Calculated properties

crystal; symmetry; case; functional; remark; result
Mg2LaSi2; P4/mmm; -; MS1; -; density of states within about 0.4 eV of the Fermi energy 0.317 states/eV per atom
ordered Zr2.5Ti0.5GaC; No. 38; -; r²SCAN+D3(BJ)-ATM; -; "density of states within about 0.4 eV of the Fermi energy 0.648 states/eV per atom; alloy formation enthalpy from the Cmcm parent compounds Ti3GaC and Zr3GaC 23.63 meV atom⁻¹"
AlBa3Sb2O9; No. 164; -; DFT (PBEsol); -; density of states within about 0.4 eV of the Fermi energy 0.066 states/eV per atom
Ti3AlC; Pm-3m; -; r2SCAN meta-GGA; -; density of states within about 0.4 eV of the Fermi energy 0.648 states/eV per atom
ZnSr2Ba; No. 99; neutral antisite barium on the strontium sublattice (BaSr) (12-fold site), 32-atom simulation cell; DFT (PBEsol); -; density of states within about 0.4 eV of the Fermi energy 1.069 states/eV per atom
La2AsTe; No. 166; neutral antisite tellurium on the arsenic sublattice (TeAs), 28-atom simulation cell; DFT (PBEsol); -; density of states within about 0.4 eV of the Fermi energy 0.435 states/eV per atom
Ni8YCa3; No. 8; neutral antisite yttrium on the calcium sublattice (YCa) (next to 3 Ca, 12 Ni and 1 Y), 36-atom simulation cell; HSEsol; -; density of states within about 0.4 eV of the Fermi energy 0.532 states/eV per atom
SnRh3; No. 139; bismuth substituting for tin (BiSn), sublattice concentration 1/8; DFT-LDA; -; density of states within about 0.4 eV of the Fermi energy 1.122 states/eV per atom
Bi3Ca9N2; No. 164; neutral nitrogen monovacancy (VN), 28-atom simulation cell; DFT (PBEsol); -; density of states within about 0.4 eV of the Fermi energy 0.505 states/eV per atom
Pd9HfMg2; No. 123; zinc substituting for magnesium (ZnMg), sublattice concentration 1/4; r2SCAN meta-GGA; -; density of states within about 0.4 eV of the Fermi energy 0.738 states/eV per atom
AlTi8; No. 139; hafnium substituting for titanium (HfTi) (next to 2 Al and 10 Ti), sublattice concentration 1/24; SOGGA; -; density of states within about 0.4 eV of the Fermi energy 1.355 states/eV per atom
Pt5Zn2Al; Pbam; Au substituting for Pt (next to 1 Al, 7 Pt and 4 Zn), 1 in 20; rev-vdW-DF2; -; density of states within about 0.4 eV of the Fermi energy 0.347 states/eV per atom
ordered AuIn0.5Al1.5; No. 115; -; AM05; -; density of states within about 0.4 eV of the Fermi energy 0.282 states/eV per atom
Au2Ni3CoMn2N; No. 42; -; r2SCAN meta-GGA; -; "density of states within about 0.4 eV of the Fermi energy 0.577 states/eV per atom; spin polarisation in the vicinity of the Fermi level -27.64 %; maximum site-projected spin moment 3.544 μB"
Ti3Cu4Ge2; P31m; -; HISS; -; density of states within about 0.4 eV of the Fermi energy 0.338 states/eV per atom
Co2NiPd; Pmm2; -; TASK; -; "density of states within about 0.4 eV of the Fermi energy 0.879 states/eV per atom; spin polarisation in the vicinity of the Fermi level -73.12 %; maximum site-projected spin moment 2.051 μB"
Cr2WMoC4; Pmm2; neutral Cr vacancy (site 1 of 2), 32-atom cell; HSEsol; -; density of states within about 0.4 eV of the Fermi energy 0.229 states/eV per atom
Sc2CS; No. 166; neutral carbon monovacancy (VC), 28-atom simulation cell; DFT (PBEsol); -; density of states within about 0.4 eV of the Fermi energy 0.210 states/eV per atom
SnSrS2F; No. 129; neutral tin monovacancy (VSn), 40-atom simulation cell; DFT (PBEsol); -; density of states within about 0.4 eV of the Fermi energy 0.327 states/eV per atom
dihafnium sulfide (Hf2S); No. 194; -; DFT (PBEsol); -; density of states within about 0.4 eV of the Fermi energy 0.463 states/eV per atom
Ir2Cu3Al5; C2/m; neutral Al vacancy (next to 5 Al, 4 Cu and 2 Ir), 30-atom cell; HSE06 hybrid DFT; -; density of states within about 0.4 eV of the Fermi energy 0.277 states/eV per atom
ordered CuSnP1.5Sb0.5; No. 5; -; DFT (PBEsol); -; density of states within about 0.4 eV of the Fermi energy 0.403 states/eV per atom
NiCu3; R-3m; -; mBEEF; -; density of states within about 0.4 eV of the Fermi energy 0.594 states/eV per atom
Au3SnSb2; Fmmm; -; optB88-vdW; -; density of states within about 0.4 eV of the Fermi energy 0.431 states/eV per atom
CuMgP; No. 194; gold substituting for magnesium (AuMg), sublattice concentration 1/24; DFT (PBEsol); -; density of states within about 0.4 eV of the Fermi energy 0.113 states/eV per atom
W3TaS4Se4; No. 25; -; LAK; -; density of states within about 0.4 eV of the Fermi energy 0.260 states/eV per atom
PbZrHf2S4Te4; -; two-dimensional crystal; DFT (PBEsol); -; "density of states within about 0.4 eV of the Fermi energy 0.363 states/eV per atom; enthalpy of mixing from the two-dimensional end members HfZrS2Te2 and HfPbS2Te2 of the same structure type -2.770 meV atom⁻¹"
Fe5Co7Pt2; C2/m; neutral Pt vacancy, 28-atom cell; DFT (PBEsol); doubtful: it relaxed to a cell whose proportions differ from the given one's by over 8%; "density of states within about 0.4 eV of the Fermi energy 0.868 states/eV per atom; spin polarisation in the vicinity of the Fermi level -49.86 %; net spin magnetic moment per cell 51.49 μB; maximum site-projected spin moment 2.845 μB"
niobium gallium carbide (Nb2GaC); No. 166; -; r2SCAN meta-GGA; -; density of states within about 0.4 eV of the Fermi energy 0.455 states/eV per atom
Ta2CN; No. 187; neutral antisite carbon on the nitrogen sublattice (CN), 32-atom simulation cell; v2-sregTM; -; density of states within about 0.4 eV of the Fermi energy 0.546 states/eV per atom
MoRu4Co3; Cmm2; W substituting for Mo, 1 in 4; DFT (PBEsol); -; "density of states within about 0.4 eV of the Fermi energy 1.139 states/eV per atom; spin polarisation in the vicinity of the Fermi level 0.39 %; net spin magnetic moment per cell 6.32 μB; maximum site-projected spin moment 0.636 μB"
AgAu2Pd6; No. 12; neutral silver monovacancy (VAg), 36-atom simulation cell; DFT (PBEsol); -; density of states within about 0.4 eV of the Fermi energy 1.313 states/eV per atom